Simulation summary

[HSE06] monoclinic In4HgTe3 in P2/c, (010) surface, t_film = 8.7 Å (remark: doubtful: it includes the strain energy of another functional's geometry): surface energy = 0.25 J/m²
[vdW-DF-C09] TiMnFeCo in F-43m, (110) surface, 4.0 Å film (remark: doubtful: it includes the strain energy of another functional's geometry): surface energy = 3.06 J/m²
[r²SCAN+D3(BJ)] monoclinic YNbO4 in P2/c, (010) surface, t_film = 16.2 Å: surface energy = 1.66 J/m²
[PBEsol] orthorhombic Pb5S3SeTe in Imm2, (100) surface, t_film = 6.4 Å: surface energy = 0.56 J/m²
[optB88-vdW] RhNiCuGa in F-43m, (110) surface, 4.1 Å film (remark: doubtful: it includes the strain energy of another functional's geometry): surface energy = 1.89 J/m²
[HSE06] Au2AgIn2 in Pmmn, (100) surface, 9.2 Å film (remark: doubtful: it includes the strain energy of another functional's geometry): surface energy = 0.71 J/m²
[PET-OMAD-S (machine-learned potential)] hexagonal TiAuAl in P63/mmc, (11-20) surface, t_film = 6.6 Å: surface energy = 1.67 J/m²
[TM] rhombohedral HgZn4SeTe4 in R3m, (11-20) surface, t_film = 8.6 Å (remark: doubtful: it includes the strain energy of another functional's geometry): surface energy = 0.26 J/m²
[r2SCAN] orthorhombic TiV2C in Cmcm, (010) surface, t_film = 4.3 Å: surface energy = 2.65 J/m²
[r2SCAN] V5Mo2 in C2/m, (100) surface, 13.4 Å film: surface energy = 3.10 J/m²
[r2SCAN] TlCdBr3 in Pnma, (010) surface, 4.1 Å film: surface energy = 0.12 J/m²
[PBEsol] tetragonal Y2RuF2 in I4/mmm, (100) surface, t_film = 3.5 Å: surface energy = 1.15 J/m²